First-principles data

tetragonal TaW4Cr4 (space group I4/mmm, no. 139) by r²SCAN -> length of lattice vector a 9.151 Å, unit-cell parameter c 3.054 Å, density 14.60 g/cm3, mean NN distance 2.599 Å, smallest first-neighbour distance of chromium 2.567 Å, maximum first-shell bond length around chromium 3.116 Å
tetragonal Y2SiWO8 (space group I-4, no. 82) by MGGAC -> effective mass of electrons 2.34 mₑ
monoclinic C4H3RuO4P (space group Cc, no. 9) by r2SCAN+rVV10 -> ΔEf -0.53 eV atom⁻¹
cubic Mn4CoIr7Al4 (space group P-43m, no. 215) by TM -> near-Fermi-level density of states (DOS, window half-width ≈ 0.4 eV) 0.499 states/eV per atom, degree of spin polarisation around EF 92.59 %, maximum atom-resolved spin moment 3.260 μB
tetragonal AuAlO2 (space group I-42d, no. 122) by MACE-MPA-0 (machine-learned potential) -> lowest Γ-point phonon frequency excluding acoustic modes (imaginary reported as negative) -116.4 cm⁻¹
orthorhombic HfZr6In (space group Amm2, no. 38), -1.6% uniaxial strain along [001] by HSE -> near-Fermi-level density of states (DOS, window half-width ≈ 0.4 eV) 0.927 states/eV per atom, energy relative to the unstrained structure 2.181 meV/atom, uniaxial stress σ (positive in tension) -2.030 GPa
orthorhombic EuI2 (space group Pnma, no. 62) by r²SCAN -> isotropic shear modulus μ (Hill approximation) 9.25 GPa, Hill-averaged Young's modulus 23.58 GPa, maximum atom-resolved spin moment 6.950 μB, Hill-averaged Poisson ratio 0.274, polycrystalline longitudinal elastic wave velocity vl 2.368 km/s, vt (polycrystal) 1.320 km/s
tetragonal W3Si4 (space group I4/mmm, no. 139) by GGA-PBEsol -> B0 246 GPa